Task: estimate the GFN1-xTB (tight binding) result for Al6PAs5 [Pm, #6].
Answer: Debye temperature (elastic) 339.8 K

Task: estimate the GGA-PBEsol result for AlN.
Answer: Debye temperature (elastic) 917.5 K
Measurements on it find a Debye temperature of 1150 K (298 K).

Task: estimate the GGA-PBE result for LaAg [Pm-3m, #221].
Answer: Debye temperature (elastic) 152.0 K
Measurements on LaAg (Pm-3m) find a Debye temperature of 125 K (cubic, calorimetric).

Task: estimate the GGA-PBEsol result for LuYTa2O8 [C2, #5].
Answer: Debye temperature (elastic) 432.9 K

Task: estimate the LAK result for Mo.
Answer: Debye temperature (elastic) 451.1 K
When Mo (Im-3m) is measured, the Debye temperature is 450 K (calorimetric, low-temperature limit).

Q: What does GGA-PBEsol give for ScAlP2 [P3m1, #156]?
A: The Debye temperature (elastic) is 293.6 K.

Q: What does GGA-PBEsol give for InPb [R-3m, #166]?
A: The Debye temperature (elastic) is 85.07 K.

Task: estimate the PET-OMAD-S (machine-learned potential) result for In7BAs8 [Pmm2, #25].
Answer: Debye temperature (elastic) 237.2 K

Q: What does GGA-PBE give for TaNbP2 [Pmm2, #25]?
A: The Debye temperature (elastic) is 491.0 K.

Q: What does GGA-PBE give for CuAl3 [P-3m1, #164]?
A: The Debye temperature (elastic) is 405.0 K.

Task: estimate the PET-MAD-S 1.6 (machine-learned potential) result for In3GaPSb3 [Amm2, #38].
Answer: Debye temperature (elastic) 220.5 K

Q: What does MACE-MPA-0 (machine-learned potential) give for Al3NPAs [Cm, #8]?
A: The Debye temperature (elastic) is 434.2 K.